* F6 Li1 Nb1 (0001) in P-31c: r²SCAN+rVV10 semilocal ionization energy 11.05 eV, semi-local DFT electron affinity (EA) 5.02 eV